Computed values

CH3C(CH)OH(ads) → CH2C(CH)OH(ads) + H(ads) on the Ru(10-11) surface by optB88-vdW//rev-vdW-DF2 (remark: not checked against measurements) -> reaction energy (each species adsorbed separately) -0.24 eV
the reaction HCO* → CH* + O* on Mo(321) by RPBE//rev-vdW-DF2 (remark: not checked against measurements) -> reaction energy (each species adsorbed separately) -1.45 eV